Simulation summary

| Crystal | Case | Functional | Remark | Core-level Ga 2p3/2 binding-energy shift (relative to the substrate's own line) [eV] |
|---|---|---|---|---|
| a-InGaZnO4 with OH coverage of 6.9 nm⁻² | surface Ga atom (bonded to 3 O, and to F of the adsorbate; 1.3 Å below the adsorbate-free surface's top heavy atom) beside reacted F2 (split into F (on Ga and Zn) and F (on Ga)), adsorbed at an areal density of 0.86/nm² | PBEsol ΔSCF on r2SCAN+rVV10 geometries | its lab check passed, but had no case like this; one small patch, and a learned potential made the glass; the surface is metastable, as it has a lower form; other products may be lower | 0.77 |